{"formula": "amorphous In-Ga-Zn oxide (In:Ga:Zn = 2:3:1)", "case": "O atom (bonded to 3 Ga; 2.90 Å from the defect) at an O vacancy (charge 0; the missing O was bonded to 2 In and 2 Ga; nearest metals Ga at 1.6 Å, In at 1.8 Å, In at 2.5 Å, Ga at 2.8 Å and Zn at 2.9 Å)", "xc": "LAK on r²SCAN geometries", "remark": "such values missed their lab check; a learned potential made the glass", "oxygen-17 quadrupolar coupling C_Q [MHz]": 5.04}